We ran r2SCAN meta-GGA on NiSmSi2 (space group Cmcm, #63) and found that its room-temperature resistivity is 19.0 micro-ohm cm.